{"formula": "clean Si(111)-(2×2) adatom reconstruction", "case": "reaction GeH3SiH3(g) → GeH3* + SiH3* (dissociative adsorption; GeH3 goes to the Si adatom and SiH3 to the Si rest atom) at an adatom and the nearest rest atom (bare Si and bare Si), 1.54 nm² slab cell", "xc": "RPBE//r²SCAN+rVV10", "remark": "not checked against measurements", "ΔE_ads before reaction (negative if bound) [eV]": 0.19, "product energy referenced to the separated reactants [eV]": -1.49}
{"formula": "the aqueous cleavage of the Si-N bond of Si(NH2)2(OH)-N(SiH3)2 (a cluster model of silicon nitride) by H3PO4 with H3O⁺", "case": "3 further explicit waters, etchant at 1 mol/L, its parts already together, associative path", "xc": "LC-ωPBE-D3(BJ)/SMD//B3LYP-D4", "remark": "this method missed its lab check", "free energy of the H-transfer transition state TS4 relative to the isolated reactants at 25 °C [kJ mol⁻¹]": -46.9, "relative Gibbs energy of intermediate 4 (adduct, 25 °C, separated reactants taken as zero) [kJ mol⁻¹]": -84.5, "ΔG(TS5, Si-N breaking) at 25 °C relative to separated reactants [kJ mol⁻¹]": -60.8, "free energy of the product complex with respect to the isolated reactants at 25 °C [kJ mol⁻¹]": -117.7}
{"formula": "gas-phase dissociation PhNMe2 → Ph + NMe2", "case": "parent molecule: N,N-dimethylaniline", "xc": "CCSD(T)//ωB97X-D3(BJ)", "remark": "not checked against measurements", "D_0 [eV]": 4.01}
{"formula": "a shorted capacitor of wurtzite Al0.67Sc0.33N (0001) between Ti-ended TiN(111) electrodes", "case": "8 cation planes thick, ordered alloy with zigzag chains of the rarer cation, rock-salt TiN strained to fit the film, abrupt single-domain model, polarized from bottom to top, with one added H atom in the layer of cation plane 3 from the bottom, one per 55 Å², neutral cell", "xc": "PBEsol on r²SCAN+rVV10 geometries", "remark": "not checked against measurements; the electrode is strained by up to 5.6%", "incorporation energy of the added H relative to H2 at 0 K, uncorrected [eV]": 1.41}
{"formula": "CH3 adsorbed on Al-terminated γ-TiAl(110) precovered with 4.4 Al(CH3) per nm²", "case": "simulation cell of 1.37 nm² in the surface plane", "xc": "rev-vdW-DF2", "remark": "this method missed its lab check on clean surfaces", "ΔE_ads (negative for stable adsorption) [eV]": -2.02, "change in E_ads with respect to the pristine surface (positive = less strongly bound) [eV]": -0.15}
{"formula": "α-Al2O3", "sg": "No. 167", "case": "C dopant on an Al site complexed with a F dopant on an O site (C(Al)–F(O)), charge +3, spin 1/2, about C1 symmetry, nucleus: O with 3 Al at 1.80 to 1.85 Å, 2.65 Å from the atom with the most spin", "xc": "PBEsol on HSE06 geometries", "isotropic part of the ¹⁷O hyperfine tensor [MHz]": -6.75, "¹⁷O dipolar hyperfine coupling T (A∥ = a_iso + 2T) [MHz]": -11.5, "electric quadrupole interaction constant eQV_zz/h of O-17 [MHz]": 3.27, "N↑ − N↓ in the atom's Voronoi cell [electrons]": 0.072}
{"formula": "monoclinic Ga2O3", "case": "S dopant on an O site complexed with a Zn dopant on a Ga site (S(O)–Zn(Ga)), charge +3, on the Ga site with 6 O at 1.94 to 2.08 Å and the O site with 4 Ga at 1.87 to 2.07 Å, atom: Zn with 4 O at 1.86 to 2.23 Å and 1 S at 2.31 Å, part of the defect", "xc": "PBEsol ΔSCF on r²SCAN geometries", "remark": "such values missed their lab check, which had only other elements", "Zn 2p BE shift referenced to the zinc-on-gallium defect with charge -1 [eV]": 2.18}
{"formula": "a-InGaZnO (In:Ga:Zn = 10:1:1)", "case": "Zn atom (bonded to 4 O; 3.88 Å from the defect) at an O vacancy holding two H (charge 0; as two H on metals; the missing O was bonded to 3 In and 1 Ga; nearest metals Ga at 1.8 Å, In at 2.3 Å, In at 2.4 Å, In at 2.5 Å and In at 3.6 Å)", "xc": "HSE06 on r²SCAN geometries", "remark": "such values missed their lab check; a learned potential made the glass; includes a lasting rearrangement of the glass", "⁶⁷Zn quadrupolar coupling constant C_Q [MHz]": -27.2}
{"formula": "vapor-phase conversion of RhCl3 and SiH(CH3)3 into RhHCl2 and SiCl(CH3)3 by exchange of ligands", "xc": "transition-state theory with Eckart tunneling on ωB97M-V//ωB97X-D3(BJ)", "remark": "not checked against measurements; in ωB97M-V at 300 °C it's limited by collisions, so only an upper bound; a ground state's spin is unsure; needs a change of spin, so may be far slower; overstated, as the saddle lies below the reactants", "base-10 logarithm of the bimolecular rate constant in cm³ molecule⁻¹ s⁻¹ for the singlet path at 100 °C in the high-pressure limit": -9.5, "base-10 logarithm of the bimolecular rate constant in cm³ molecule⁻¹ s⁻¹ for the singlet path at 200 °C in the high-pressure limit": -9.5, "base-10 logarithm of the bimolecular rate constant in cm³ molecule⁻¹ s⁻¹ for the singlet path at 300 °C in the high-pressure limit": -9.4, "base-10 logarithm of the bimolecular rate constant in cm³ molecule⁻¹ s⁻¹ for the singlet path at 400 °C in the high-pressure limit": -9.4}
{"formula": "bare Pt(111) surface", "case": "Cl atom (in Cl4Ta; bonded to Ta, and to Pt of the surface; one of 2 alike) of the adsorbed product of the step TaCl5 → TaCl4* + Cl*, adsorption density 0.94 nm⁻²", "xc": "RPBE ΔSCF on r²SCAN+rVV10 geometries", "remark": "its lab check passed, but had no case like this; the program warned about the relaxation's electronic state; the product may have lower forms", "Cl 2p3/2 BE (vs. E_F, one-point calibration to experiment) [eV]": 198.00}
{"formula": "β-ZrF4(-111) surface", "case": "ligand transfer F* + Ga(CH3)3 → CH3* + GaF(CH3)2, which hands CH3 to a top Zr atom (originally bonded to 6 F), lateral cell area of 1.80 nm²", "xc": "r²SCAN+rVV10", "remark": "not checked against measurements", "adsorption energy of the reactant in the initial state, negative when bound [eV]": -0.62, "net reaction energy including product desorption, relative to the separated reactants [eV]": 1.09, "final-state energy before desorption, relative to the separated reactants [eV]": -0.64, "reaction energy of the product desorption step [eV]": 1.74}
{"formula": "hydroxyl-terminated wurtzite ZnO(0001) with bridging OH at a surface density of 5.6 nm⁻²", "case": "surface Zn atom (bonded to 4 O; 1.2 Å below the adsorbate-free surface's top heavy atom) beside intact adsorbed iPrOH, adsorption density 0.92 nm⁻²", "xc": "r²SCAN ΔSCF on r²SCAN+rVV10 geometries", "remark": "the slab has an unscreened polarization field; the slab's own field lowers the top's lines by roughly 0.2 eV against the substrate's; at best metastable, as a reacted form is lower; a bond of the surface opens", "Zn 2p3/2 chemical shift referenced to the substrate's own Zn 2p3/2 line [eV]": 0.14, "initial-state contribution to the Zn 2p3/2 core-level shift relative to the substrate peak [eV]": -0.08}
{"formula": "amorphous In-Ga-O with In:Ga = 1:2", "case": "O atom (bonded to 2 In and 1 Ga; 3.95 Å from the defect) at interstitial H (charge -1; as a hydroxyl; nearest metals In at 2.5 Å, In at 2.5 Å, In at 2.5 Å, Ga at 2.9 Å and Ga at 3.1 Å)", "xc": "DFT-r2SCAN", "remark": "not checked against measurements; a learned potential made the glass; metals trap two of the electrons, and in HSE06 such forms are almost never as stable as charge +1; includes a lasting rearrangement of the glass; without the cell's charged background, about 0.2 eV higher per unit of positive charge; with the core hole its sign may differ", "O 1s binding energy shift in the initial-state approximation, relative to the O mean in the pristine film [eV]": 0.00, "O 1s binding energy shift in the initial-state approximation, relative to the same atom without the defect [eV]": 0.13}
{"formula": "amorphous Co2Si (a-Co2Si)", "case": "melt-quench amorphous model, starting magnetic order ferromagnetic", "xc": "r²SCAN on PBEsol geometries", "remark": "this functional tends to overestimate metals' moments; a learned potential made the glass", "N(E_F) [states/(eV atom)]": 0.63, "energy above the Pnma crystal [eV/atom]": 0.160}
{"formula": "hydrogenated a-SiC containing 42 atom % H (Si40C44H60 supercell)", "case": "reaction Si-H + H2S → Si-SH + H2 of one molecule with one Si-H bond, one site selected for low TS energy, d(Si–H) = 1.49 Å, attacked Si with 1 H and 3 C neighbors, leaving H with 1 Si", "xc": "r²SCAN+rVV10", "remark": "not checked against measurements; the glass is a bond-switching model", "E(pre-reaction complex) − E(empty glass) − E(free molecule) [eV]": -0.02}
{"formula": "C2H5 adsorbed on Ru(0001) precovered with 1.9 chd per nm²", "case": "1.59 nm² cell, chd: 1,3-cyclohexadiene", "xc": "optB88-vdW//rev-vdW-DF2", "remark": "the same calculation in rev-vdW-DF2 missed its lab check on clean surfaces; the clean surface's cell may differ in width", "change in E_ads with respect to the pristine surface (positive = less strongly bound) [eV]": 0.12}